Simulation summary

ordered Sn0.3Ge0.6Si0.1 [#160] by DFT-r2SCAN => density of states N(E) averaged over approximately EF ± 0.2 eV 0.032 states/eV per atom
ordered ZnS0.5Te0.5 [#156] by GAM (remark: without LO-TO splitting) => highest-frequency Γ mode without LO–TO splitting 299 cm-1